DFT results

| compound | system | theory | remark | result |
|---|---|---|---|---|
| amorphous InGaZnO4 of low density (5.24 g/cm³) | In atom (neighbours O at 2.13, 2.14, 2.15 and 2.33 Å; nearest metal Ga at 3.05 Å; 3.02 Å from the defect) with the most spin in its sphere at an O vacancy holding two H (charge +1; as one H on metal and a hydroxyl; the missing O was bonded to 1 In, 1 Ga and 1 Zn; nearest metals Ga at 1.7 Å, Zn at 2.0 Å, Zn at 2.9 Å, In at 3.0 Å and In at 3.6 Å) | HSE06 on r²SCAN geometries | not checked against measurements; a learned potential made the glass; this method's Ga and In couplings were 30 to 70% too small in two measured radicals; the isotropic part lacks core polarization | isotropic ¹¹⁵In hyperfine coupling 5621 MHz; principal ¹¹⁵In hyperfine value (smallest in size) 5550 MHz; principal ¹¹⁵In hyperfine value (middle in size) 5556 MHz; principal ¹¹⁵In hyperfine value (largest in size) 5757 MHz |
| amorphous indium gallium zinc oxide with an atomic ratio of In:Ga:Zn = 1:1:2 | In atom (neighbours O at 2.08, 2.11, 2.14, 2.15 and 2.23 Å; nearest metal Zn at 3.06 Å; 4.76 Å from the defect) at an O vacancy (charge +1; the missing O was bonded to 2 In, 1 Ga and 1 Zn; nearest metals Ga at 1.9 Å, In at 2.1 Å, Zn at 2.5 Å, In at 2.7 Å and Ga at 3.0 Å) | HSE06 on r²SCAN geometries | not checked against measurements; a learned potential made the glass; this method's Ga and In couplings were 30 to 70% too small in two measured radicals; the isotropic part lacks core polarization; this form is never the stable one in HSE06 | isotropic ¹¹⁵In hyperfine coupling 141 MHz; principal ¹¹⁵In hyperfine value (smallest in size) 136 MHz; principal ¹¹⁵In hyperfine value (middle in size) 136 MHz; principal ¹¹⁵In hyperfine value (largest in size) 150 MHz |
| amorphous indium gallium zinc oxide with an atomic ratio of In:Ga:Zn = 1:2:1 | In atom (neighbours O at 2.09, 2.11, 2.18, 2.21 and 2.23 Å; nearest metal Ga at 2.88 Å; 2.44 Å from the defect) at an O vacancy (charge +1; the missing O was bonded to 3 In and 1 Ga; nearest metals In at 2.4 Å, In at 2.4 Å, In at 2.6 Å, Ga at 2.9 Å and Zn at 3.1 Å) | HSE06 on r²SCAN geometries | not checked against measurements; a learned potential made the glass; it may ionize in a larger cell; this method's Ga and In couplings were 30 to 70% too small in two measured radicals; the isotropic part lacks core polarization; this form is never the stable one in HSE06 | isotropic ¹¹⁵In hyperfine coupling 584 MHz; principal ¹¹⁵In hyperfine value (smallest in size) 575 MHz; principal ¹¹⁵In hyperfine value (middle in size) 577 MHz; principal ¹¹⁵In hyperfine value (largest in size) 601 MHz |
| amorphous In-Zn-O with In:Zn = 1:1 | In atom (neighbours O at 2.07, 2.11, 2.12, 2.17 and 2.32 Å; nearest metal Zn at 3.05 Å; 4.99 Å from the defect) at an O vacancy (charge +1; the missing O was bonded to 2 In and 1 Zn; nearest metals In at 2.0 Å, Zn at 2.1 Å, In at 2.2 Å, In at 3.1 Å and In at 3.3 Å) | HSE06 on r²SCAN geometries | not checked against measurements; a learned potential made the glass; it may ionize in a larger cell; this method's Ga and In couplings were 30 to 70% too small in two measured radicals; the isotropic part lacks core polarization; this form is never the stable one in HSE06 | isotropic ¹¹⁵In hyperfine coupling 59.2 MHz; principal ¹¹⁵In hyperfine value (smallest in size) 57.3 MHz; principal ¹¹⁵In hyperfine value (middle in size) 57.7 MHz; principal ¹¹⁵In hyperfine value (largest in size) 62.6 MHz |
| amorphous In-Zn-O with In:Zn = 1:2 | In atom (neighbours O at 2.10, 2.16, 2.20 and 2.37 Å; nearest metal Zn at 2.94 Å; 1.84 Å from the defect) with the most spin in its sphere at an O vacancy (charge +1; the missing O was bonded to 2 In and 2 Zn; nearest metals In at 1.8 Å, Zn at 2.0 Å, In at 2.6 Å, Zn at 3.0 Å and Zn at 3.0 Å) | r2SCAN | not checked against measurements; a learned potential made the glass; this method's Ga and In couplings were 30 to 70% too small in two measured radicals; the isotropic part lacks core polarization; this form is never the stable one in HSE06 | isotropic ¹¹⁵In hyperfine coupling 2653 MHz; principal ¹¹⁵In hyperfine value (smallest in size) 2571 MHz; principal ¹¹⁵In hyperfine value (middle in size) 2574 MHz; principal ¹¹⁵In hyperfine value (largest in size) 2814 MHz |
| amorphous In-Zn-O with In:Zn = 5:1 | In atom (neighbours O at 2.01, 2.10, 2.18, 2.22 and 2.22 Å; nearest metal Zn at 2.99 Å; 5.12 Å from the defect) at an O vacancy (charge +1; the missing O was bonded to 3 In; nearest metals In at 2.3 Å, In at 2.4 Å, In at 2.8 Å, In at 3.0 Å and In at 3.2 Å) | LAK on r²SCAN geometries | not checked against measurements; a learned potential made the glass; it may ionize in a larger cell; the isotropic part lacks core polarization; this form is never the stable one in HSE06 | isotropic ¹¹⁵In hyperfine coupling 83.0 MHz; principal ¹¹⁵In hyperfine value (smallest in size) 81.0 MHz; principal ¹¹⁵In hyperfine value (middle in size) 82.0 MHz; principal ¹¹⁵In hyperfine value (largest in size) 85.0 MHz |
| amorphous In-Ga-Zn oxide (In:Ga:Zn = 4:2:3) | In atom (neighbours O at 2.05, 2.14, 2.14 and 2.29 Å; nearest metal Ga at 3.18 Å; 1.88 Å from the defect) with the most spin in its sphere at an O vacancy (charge +1; the missing O was bonded to 3 In; nearest metals In at 1.9 Å, In at 2.2 Å, In at 2.3 Å, Ga at 3.0 Å and Zn at 3.1 Å) | HSE06 on r²SCAN geometries | not checked against measurements; a learned potential made the glass; it may ionize in a larger cell; this method's Ga and In couplings were 30 to 70% too small in two measured radicals; the isotropic part lacks core polarization; this form is never the stable one in HSE06 | isotropic ¹¹⁵In hyperfine coupling 2306 MHz; principal ¹¹⁵In hyperfine value (smallest in size) 2234 MHz; principal ¹¹⁵In hyperfine value (middle in size) 2236 MHz; principal ¹¹⁵In hyperfine value (largest in size) 2447 MHz |
| amorphous In-Zn-O with In:Zn = 1:5 | In atom (neighbours O at 2.12, 2.13, 2.13, 2.17 and 2.21 Å; nearest metal In at 3.07 Å; 3.92 Å from the defect) at an O vacancy (charge +1; the missing O was bonded to 1 In and 3 Zn; nearest metals Zn at 1.7 Å, Zn at 2.3 Å, Zn at 2.4 Å, In at 2.6 Å and Zn at 3.3 Å) | LAK on r²SCAN geometries | not checked against measurements; a learned potential made the glass; the isotropic part lacks core polarization; this form is never the stable one in HSE06 | isotropic ¹¹⁵In hyperfine coupling 27.1 MHz; principal ¹¹⁵In hyperfine value (smallest in size) 24.2 MHz; principal ¹¹⁵In hyperfine value (middle in size) 25.0 MHz; principal ¹¹⁵In hyperfine value (largest in size) 32.0 MHz |
| amorphous indium gallium zinc oxide with an atomic ratio of In:Ga:Zn = 3:2:1 | metal with the most spin at an O vacancy holding one H (charge 0; with one electron trapped on metals) | r2SCAN | not checked against measurements; a learned potential made the glass; this method's Ga and In couplings were 30 to 70% too small in two measured radicals; the isotropic part lacks core polarization; such forms are almost never the stable ones; most sites may ionize in a larger cell | isotropic ¹¹⁵In hyperfine coupling (mean over 4 sites where that is In) 3610 MHz; isotropic ¹¹⁵In hyperfine coupling (lowest of 4 sites where that is In) 2167 MHz; isotropic ¹¹⁵In hyperfine coupling (highest of 4 sites where that is In) 5119 MHz; scatter (1σ) of the isotropic ¹¹⁵In hyperfine coupling (over 4 sites where that is In) 1474 MHz |
| amorphous indium gallium zinc oxide with an atomic ratio of In:Ga:Zn = 2:3:1 | In atom (neighbours O at 2.13, 2.16, 2.16 and 2.25 Å; nearest metal In at 3.29 Å; 2.28 Å from the defect) with the most spin in its sphere at an O vacancy (charge +1; the missing O was bonded to 2 In and 1 Ga; nearest metals In at 2.3 Å, In at 2.4 Å, Ga at 2.9 Å, In at 3.0 Å and Zn at 3.4 Å) | r2SCAN | not checked against measurements; a learned potential made the glass; it may ionize in a larger cell; this method's Ga and In couplings were 30 to 70% too small in two measured radicals; the isotropic part lacks core polarization; this form is never the stable one in HSE06 | isotropic ¹¹⁵In hyperfine coupling 5795 MHz; principal ¹¹⁵In hyperfine value (smallest in size) 5739 MHz; principal ¹¹⁵In hyperfine value (middle in size) 5745 MHz; principal ¹¹⁵In hyperfine value (largest in size) 5902 MHz |
| amorphous indium gallium zinc oxide with an atomic ratio of In:Ga:Zn = 5:1:3 | In atom (neighbours O at 2.15, 2.15, 2.23, 2.24 and 2.32 Å; nearest metal Ga at 2.98 Å; 2.12 Å from the defect) with the most spin in its sphere at an O vacancy (charge +1; the missing O was bonded to 2 In and 2 Zn; nearest metals Zn at 1.7 Å, In at 2.1 Å, In at 2.2 Å, Zn at 2.9 Å and Zn at 3.4 Å) | HSE06 on r²SCAN geometries | not checked against measurements; a learned potential made the glass; the structure isn't a minimum in HSE06; it may ionize in a larger cell; this method's Ga and In couplings were 30 to 70% too small in two measured radicals; the isotropic part lacks core polarization; this form is never the stable one in HSE06 | isotropic ¹¹⁵In hyperfine coupling 1602 MHz; principal ¹¹⁵In hyperfine value (smallest in size) 1551 MHz; principal ¹¹⁵In hyperfine value (middle in size) 1557 MHz; principal ¹¹⁵In hyperfine value (largest in size) 1697 MHz |
| amorphous indium gallium zinc oxide with an atomic ratio of In:Ga:Zn = 1:1:4 | In atom (neighbours O at 2.09, 2.11, 2.11, 2.16 and 2.22 Å; nearest metal Zn at 2.96 Å; 4.81 Å from the defect) at an O vacancy holding one H (charge 0; as H on metal; the missing O was bonded to 1 Ga and 2 Zn; nearest metals Ga at 1.8 Å, Zn at 1.9 Å, Zn at 2.1 Å, Zn at 3.2 Å and Zn at 3.2 Å) | HSE06 on r²SCAN geometries | not checked against measurements; a learned potential made the glass; this method's Ga and In couplings were 30 to 70% too small in two measured radicals; the isotropic part lacks core polarization; this form is never the stable one in HSE06 | isotropic ¹¹⁵In hyperfine coupling 77.3 MHz; principal ¹¹⁵In hyperfine value (smallest in size) 74.1 MHz; principal ¹¹⁵In hyperfine value (middle in size) 74.5 MHz; principal ¹¹⁵In hyperfine value (largest in size) 83.2 MHz |